First-principles data

Within MACE-MPA-0+D3(BJ) (machine-learned potential), Hg2GeSiP4 in I-4 is found to have an elastic constant C44 of 36.26 GPa, a highest zone-centre vibration of the computed cell of 423.8 cm⁻¹, a Poisson's ratio (Hill average) of 0.354, a longitudinal speed of sound in a polycrystal of 4.524 km/s, a transverse speed of sound in a polycrystal of 2.148 km/s and an elastic Debye temperature of 258.6 K.

RuIrPd in P3m1 was studied in PET-OMAD-S (machine-learned potential), where its elastic constant C44 equals 86.47 GPa, its Poisson's ratio (Hill average) equals 0.301, its longitudinal speed of sound in a polycrystal equals 5.335 km/s, its transverse speed of sound in a polycrystal equals 2.847 km/s and its elastic Debye temperature equals 393.3 K.

Within EAM (force field), PtAg2Cu4 in R3m is found to have an elastic constant C44 of 33.17 GPa, a Poisson's ratio (Hill average) of 0.363, a longitudinal speed of sound in a polycrystal of 3.885 km/s, a transverse speed of sound in a polycrystal of 1.799 km/s and an elastic Debye temperature of 251.2 K.

Within EAM (force field), Pt3Ag2 in I4/mmm is found to have an elastic constant C44 of 53.55 GPa, a Poisson's ratio (Hill average) of 0.359, a longitudinal speed of sound in a polycrystal of 3.578 km/s, a transverse speed of sound in a polycrystal of 1.679 km/s and an elastic Debye temperature of 224.9 K.